Simulation summary

| crystal | symmetry | method | remark | net magnetic moment μ [Bohr magnetons per atom] | lab value |
|---|---|---|---|---|---|
| AlNi4 | P4/mmm | r2SCAN+rVV10 | - | 0.34 | - |
| Lu12BiSb3O28 | C2/m | r2SCANh | - | 0.00 | - |
| CIn2NTi4 | P-3m1 | r2SCAN meta-GGA | - | 0.00 | - |
| AlBiSe3 | Ama2 | r2SCAN+D4 | - | 0.00 | - |
| Al3BC | P6_3/mmc | r2SCAN meta-GGA | - | 0.00 | - |
| Ni9YZn2 | P4/mbm | r2SCAN meta-GGA | the magnetic order is undecided | 0.38 | - |
| Rb2SnI6 | Fm-3m | r2SCAN meta-GGA | - | 0.00 | - |
| ZnC2O4 | P21/c | r2SCAN+rVV10 | - | 0.00 | - |
| Pd2Si2U | I4/mmm | r2SCAN meta-GGA | - | 0.00 | - |
| Ca3I3P | I4_132 | r2SCAN meta-GGA | - | 0.00 | - |
| Ca2CdTeO6 | P21/c | r2SCAN+rVV10 | - | 0.00 | - |
| CuNi2O4 | I4_1/amd | HSE06 hybrid DFT | - | 0.14 | - |
| Mn2O6Te | P4_2/mnm | r2SCAN+U | - | 0.00 | - |
| CaMgSb2 | Pnma | r2SCAN+rVV10 | - | 0.00 | - |
| CaMg2P2 | P-3m1 | r2SCAN+rVV10 | - | 0.00 | - |
| As16Be8Sn7Zr | I-4 | r2SCANh | - | 0.00 | - |
| cubic Laves phase Co2Y | Fd-3m | r2SCAN meta-GGA | - | 0.67 | Co2Y (amorphous): saturation moment per atom 1.07 μB (per Co atom, extrapolated to 0 K) |
| BaCd3Ga | I4mm | r2SCAN+rVV10 | - | 0.00 | - |
| SrPbSiO4 | P212121 | r2SCAN meta-GGA | - | 0.00 | - |
| CdNSc2 | Cmcm | r2SCAN meta-GGA | - | 0.00 | - |
| Ba2O5Se | I4mm | HSE06 hybrid DFT | - | 0.00 | - |
| AlCl3 | Cmcm | r2SCAN meta-GGA | - | 0.00 | - |
| K3Rb3Se13Sn3Zn4 | R3m | HSE06+D3 | - | 0.00 | - |
| As4Se3S3 | Pmc21 | r2SCAN+rVV10 | - | 0.00 | - |